Computed values

Q: What does HSE06 give for triclinic Sb$_{17}$S$_{27}$ (space group P1)?
A: The sizes of the largest moments within atomic spheres (S) is 0.16 μB and the sizes of the largest moments within atomic spheres (Sb) is 0.10 μB.

Task: estimate the r²SCAN result for rhombohedral SrPd$_{4}$Zn$_{2}$Al (space group R-3m).
Answer: states at the Fermi level per eV per atom of its element (Sr 4d) 0.70, states at the Fermi level per eV per atom of its element (Pd 4d) 0.22, states at the Fermi level per eV per atom of its element (Zn 3d) 0.012 and states at the Fermi level per eV per atom of its element (Al 3p) 0.52

Q: What does r²SCAN give for Na2BeSnAs2 (space group P3m1)?
A: The energy above hull is 27 meV/atom, the cohesive energy is 2.94 eV/atom, the density is 3.88 g/cm³ and the formation energy with spin-orbit coupling is -0.447 eV/atom.

Q: What does r2SCAN+rVV10 give for tetragonal Rb$_{2}$CdSiTe$_{4}$ (space group I-42m)?
A: The mean electron mass is 0.38 m_e.

Q: What does r²SCAN give for tetragonal ZrCo$_{2}$GaAl$_{4}$ (space group I4/mmm)?
A: The resistivity times mean free path along worst axis is 48.8 ×10⁻¹⁶ Ω m² and the spin polarisation of current is 6 %.

Task: estimate the r²SCAN result for monoclinic Ba$_{2}$Au$_{6}$InGa (space group C2/m).
Answer: reflectance (450 nm) 56 %, reflectance (550 nm) 61 %, reflectance (633 nm) 64 % and reflectance (650 nm) 63 %

Task: estimate the r²SCAN result for triclinic Ba$_{2}$V$_{2}$O$_{7}$ (space group P-1).
Answer: elastic constant (C45) 0.7 GPa, elastic constant (C46) 3.5 GPa and elastic constant (C56) 2.4 GPa

Task: estimate the r2SCAN+rVV10 result for orthorhombic La$_{5}$GaBi$_{2}$ (space group Pbam).
Answer: volume 33.4 Å³/atom

Task: estimate the r2SCAN+U result for CaMgCrO4F (space group C2/c).
Answer: field gradient Vzz (F) -3.65 ×10²¹ V/m² and field gradient's asymmetry (F) 0.50

Task: estimate the HSE06 result for triclinic Mg$_{2}$FeTeO$_{6}$ (space group P1).
Answer: calculated least direct gap 2.03 eV and calculated band gap with spin-orbit coupling 2.02 eV

Task: estimate the r²SCAN result for Pt3AuZn2 (space group P4/mmm).
Answer: mean Bader basin volume (Pt) 17.7 Å³, mean Bader basin volume (Au) 16.6 Å³ and mean Bader basin volume (Zn) 9.9 Å³

Q: What does r2SCAN+U give for Tl4CePu3O12 (space group C2/m)?
A: The mean Bader basin volume (Tl) is 25.0 Å³, the mean Bader basin volume (Ce) is 15.5 Å³, the mean Bader basin volume (Pu) is 14.2 Å³ and the mean Bader basin volume (O) is 13.6 Å³.